{"compound": "hexagonal ruthenium", "space_group": "P6₃/mmc", "system": "free-standing 0.41 nm thick (11-20) film, 3 atomic layers", "method": "DFT (r2SCAN)", "remark": "this method missed its lab check on elements' work functions; magnetic here, unlike the bulk, perhaps spuriously", "Φ [eV]": 4.50}
{"compound": "O-adatom-covered ε-TaN(101̄1) (N-terminated)", "system": "1.12 nm² cell", "method": "rev-vdW-DF2", "remark": "the surface itself rearranges; may be far too high, as forms that rebuild the surface were set aside", "work function Φ at 17.9 nm⁻² [eV]": 6.27, "mean Bader charge per adsorbate at 17.9 per nm² [e]": -0.98}
{"compound": "cubic silver", "space_group": "Fm3̄m", "system": "free-standing 3.08 nm thick (100) film, 15 atomic layers", "method": "DFT (r2SCAN)", "remark": "this method missed its lab check on elements' work functions", "Φ [eV]": 4.20}
{"compound": "an adlayer of C2H5 on Al-terminated γ-TiAl(110)", "system": "1.37 nm² cell", "method": "rev-vdW-DF2", "remark": "the surface itself rearranges; may be far too high, as forms that rebuild the surface were set aside", "work function Φ at 8.8 nm⁻² [eV]": 4.03, "mean Bader charge per adsorbate at 8.8 per nm² [e]": -0.78}
{"compound": "Mo on V(100) in pseudomorphic registry", "system": "2 monolayers", "method": "r2SCAN+rVV10", "remark": "the slab's magnetism may be an artefact", "surface work function [eV]": 4.00, "shortest distance between the first layer and substrate V atoms [Å]": 2.62, "net atomic charge from Bader analysis, per first-layer atom [e]": -0.32, "magnitude of the Hirshfeld spin moment per top-layer atom [μB]": 0.02, "E_d − E_F of the surface layer [eV]": 0.05}
{"compound": "adlayer of atomic Si on Ni/Si-terminated NiSi(010) (axes b < a < c)", "system": "1.16 nm² cell", "method": "rev-vdW-DF2", "work function Φ at 0.9 nm⁻² [eV]": 4.93, "mean Bader charge per adsorbate at 0.9 per nm² [e]": 0.29, "work function Φ at 3.5 nm⁻² [eV]": 4.84, "mean Bader charge per adsorbate at 3.5 per nm² [e]": 0.25, "work function Φ at 6.9 nm⁻² [eV]": 4.81, "mean Bader charge per adsorbate at 6.9 per nm² [e]": 0.18}
{"compound": "adlayer of Me-amd on Si-terminated MnP-type RhSi(011) (axes b < a < c)", "system": "1.58 nm² cell, Me-amd: N,N'-dimethylacetamidinate", "method": "rev-vdW-DF2", "work function Φ at 4.4 nm⁻² [eV]": 3.63, "mean Bader charge per adsorbate at 4.4 per nm² [e]": -0.76}
{"compound": "cubic ruthenium aluminide", "space_group": "Pm3̄m", "system": "free-standing 1.04 nm thick (100) film, 7 atomic layers, both faces Al-terminated, with 5.6 H atoms/nm² adsorbed in an ordered layer on the top face", "method": "RPBE on rescaled r2SCAN geometries", "remark": "this method missed its lab check on elements' work functions", "work function Φ averaged over both faces [eV]": 4.16}
{"compound": "CH-covered Al-terminated Al₃Ti(110)", "system": "1.4 nm² cell", "method": "rev-vdW-DF2", "remark": "the surface itself rearranges", "work function Φ at 8.6 nm⁻² [eV]": 3.79}
{"compound": "an adlayer of Cp on Al/Ir-terminated IrAl(110)", "system": "1.79 nm² cell", "method": "rev-vdW-DF2", "remark": "a forced packing, past saturation", "work function Φ at 4.5 nm⁻² [eV]": 4.20, "mean Bader charge per adsorbate at 4.5 per nm² [e]": -0.49}
{"compound": "Pd on Ta(110) in pseudomorphic registry", "system": "2 monolayers", "method": "r2SCAN+rVV10", "surface work function [eV]": 5.39, "minimum first-layer–substrate Ta distance [Å]": 2.65, "net atomic charge from Bader analysis, per first-layer atom [e]": -0.41, "magnitude of the Hirshfeld spin moment per top-layer atom [μB]": 0.00, "E_d − E_F of the surface layer [eV]": -1.42}
{"compound": "Ir on Mo(100) in pseudomorphic registry", "system": "3 monolayers", "method": "r2SCAN+rVV10", "remark": "the slab's magnetism may be an artefact", "surface work function [eV]": 5.09, "minimum first-layer–substrate Mo distance [Å]": 2.57, "net atomic charge from Bader analysis, per first-layer atom [e]": -0.63, "magnitude of the Hirshfeld spin moment per top-layer atom [μB]": 0.80, "E_d − E_F of the surface layer [eV]": -2.13}
{"compound": "one Ag atom on free-standing pristine graphene, at 6% biaxial tension", "system": "where it lands, in a periodic sheet of 72 atoms", "method": "r2SCAN+rVV10", "work function of the atom-bearing side [eV]": 4.43}
{"compound": "homoatomic Ni adatoms on the nickel (111) surface", "system": "0.85 nm² cell", "method": "rev-vdW-DF2", "remark": "lies above a mixture of thinner and denser layers in rev-vdW-DF2", "work function Φ at 11.8 nm⁻² [eV]": 4.90, "mean Bader charge per adsorbate at 11.8 per nm² [e]": -0.01, "work function Φ at 14.2 nm⁻² [eV]": 5.06, "mean Bader charge per adsorbate at 14.2 per nm² [e]": -0.02, "work function Φ at 16.5 nm⁻² [eV]": 5.16, "mean Bader charge per adsorbate at 16.5 per nm² [e]": -0.02}
{"compound": "an adlayer of MeCp on Rh(111)", "system": "1.01 nm² cell", "method": "rev-vdW-DF2", "remark": "a forced packing, past saturation", "work function Φ at 4.0 nm⁻² [eV]": 3.48, "mean Bader charge per adsorbate at 4.0 per nm² [e]": -0.29}
{"compound": "cubic iridium", "space_group": "Fm3̄m", "system": "free-standing 0.63 nm diameter [110] nanowire, 6 atoms per repeat", "method": "RPBE on rescaled r2SCAN geometries", "remark": "this method missed its lab check on elements' work functions; the relaxation wasn't fully converged", "Φ [eV]": 5.00}
{"compound": "pseudomorphic Fe on Cu(100)", "system": "3 monolayers", "method": "r2SCAN+rVV10", "surface work function [eV]": 4.79, "minimum first-layer–substrate Cu distance [Å]": 2.58, "net atomic charge from Bader analysis, per first-layer atom [e]": 0.14, "magnitude of the Hirshfeld spin moment per top-layer atom [μB]": 2.97, "E_d − E_F of the surface layer [eV]": -1.18}
{"compound": "adsorbed layer of F atoms on Si-terminated CoSi₂(111)", "system": "1.12 nm² cell", "method": "rev-vdW-DF2", "remark": "the surface itself rearranges; may be far too high, as forms that rebuild the surface were set aside", "work function Φ at 16.1 nm⁻² [eV]": 7.03, "mean Bader charge per adsorbate at 16.1 per nm² [e]": -0.83, "work function Φ at 17.0 nm⁻² [eV]": 7.05, "mean Bader charge per adsorbate at 17.0 per nm² [e]": -0.83}
{"compound": "atomic Br adlayer on Si-terminated C49-TiSi₂(021) (a < c < b)", "system": "1.36 nm² cell", "method": "rev-vdW-DF2", "remark": "at best metastable in rev-vdW-DF2; may be far too high, as forms that rebuild the surface were set aside", "work function Φ at 11.1 nm⁻² [eV]": 5.46, "mean Bader charge per adsorbate at 11.1 per nm² [e]": -0.51}
{"compound": "NH₂ adlayer on the Ni-terminated δ-Ni₂Si(100) surface (lattice parameters b < a < c)", "system": "1.05 nm² cell", "method": "rev-vdW-DF2", "work function Φ at 7.6 nm⁻² [eV]": 2.80, "mean Bader charge per adsorbate at 7.6 per nm² [e]": -0.55, "work function Φ at 9.6 nm⁻² [eV]": 2.86, "mean Bader charge per adsorbate at 9.6 per nm² [e]": -0.60}
{"compound": "Zn on Cu(111) in pseudomorphic registry", "system": "2 monolayers", "method": "r2SCAN+rVV10", "surface work function [eV]": 4.30, "minimum first-layer–substrate Cu distance [Å]": 2.60, "net atomic charge from Bader analysis, per first-layer atom [e]": 0.03, "magnitude of the Hirshfeld spin moment per top-layer atom [μB]": 0.00}
{"compound": "cubic tungsten", "space_group": "Im3̄m", "system": "free-standing 4.04 nm thick (110) film, 18 atomic layers", "method": "DFT (r2SCAN)", "remark": "this method missed its lab check on elements' work functions", "Φ [eV]": 4.86}
{"compound": "an adlayer of CN on Hf/N-terminated HfN(100)", "system": "1.03 nm² cell", "method": "rev-vdW-DF2", "remark": "the surface itself rearranges", "work function Φ at 7.8 nm⁻² [eV]": 6.04, "mean Bader charge per adsorbate at 7.8 per nm² [e]": -0.68}
{"compound": "F-covered Mo(110) at a coverage of 4.8 F atoms/nm², starting from the clean surface", "system": "0.84 nm² cell", "method": "r2SCAN+rVV10", "remark": "this method missed its lab check on level shifts", "surface work function [eV]": 4.72, "work-function difference, modified minus unmodified surface [eV]": 0.06}
{"compound": "Zn on Ir(110) in pseudomorphic registry", "system": "1 monolayer", "method": "r2SCAN+rVV10", "surface work function [eV]": 4.26, "minimum first-layer–substrate Ir distance [Å]": 2.60, "net atomic charge from Bader analysis, per first-layer atom [e]": 0.39, "magnitude of the Hirshfeld spin moment per top-layer atom [μB]": 0.00}
{"compound": "pseudomorphic Cu/TiN(100) with a clean substrate surface", "system": "1 monolayer", "method": "r2SCAN+rVV10", "surface work function [eV]": 5.01, "minimum first-layer–substrate N distance [Å]": 1.95, "net atomic charge from Bader analysis, per first-layer atom [e]": -0.02, "magnitude of the Hirshfeld spin moment per top-layer atom [μB]": 0.00, "E_d − E_F of the surface layer [eV]": -2.34}
{"compound": "(CH₃)₃CN-covered Si-terminated NbSi₂(101̄2)", "system": "2.05 nm² cell", "method": "rev-vdW-DF2", "work function Φ at 3.9 nm⁻² [eV]": 3.48, "mean Bader charge per adsorbate at 3.9 per nm² [e]": -1.32}
{"compound": "one Co atom on unsupported perfect graphene", "system": "where it lands, in a periodic sheet of 72 atoms", "method": "r2SCAN+rVV10", "work function of the atom-bearing side [eV]": 4.12}
{"compound": "Re on Pt(100) in pseudomorphic registry", "system": "3 monolayers", "method": "r2SCAN+rVV10", "surface work function [eV]": 4.77, "minimum first-layer–substrate Pt distance [Å]": 2.72, "net atomic charge from Bader analysis, per first-layer atom [e]": 0.35, "magnitude of the Hirshfeld spin moment per top-layer atom [μB]": 0.00, "E_d − E_F of the surface layer [eV]": -0.72}
{"compound": "Cl-covered Pd(110) at a coverage of 9.3 Cl atoms/nm², starting from the clean surface", "system": "0.86 nm² cell", "method": "r2SCAN+rVV10", "remark": "a rebuilt layer, which a real surface needn't reach; its electronic state is in doubt; r2SCAN+rVV10's magnetism here may be an artefact; this method missed its lab check on level shifts", "surface work function [eV]": 6.15, "work-function difference, modified minus unmodified surface [eV]": 1.40}
{"compound": "H-covered Al(111) at a coverage of 7.3 H atoms/nm², starting from the clean surface", "system": "0.83 nm² cell", "method": "RPBE//r2SCAN+rVV10", "remark": "a rebuilt layer, which a real surface needn't reach; r2SCAN+rVV10 missed its lab check on level shifts", "surface work function [eV]": 4.14, "work-function difference, modified minus unmodified surface [eV]": 0.12}
{"compound": "CuAl2", "space_group": "I4/mcm", "system": "free-standing 0.43 nm diameter [100] nanowire, 6 atoms per repeat, as Al4Cu2", "method": "DFT (r2SCAN)", "remark": "this method missed its lab check on elements' work functions; partly reconstructed from the ideal cut", "Φ [eV]": 4.44}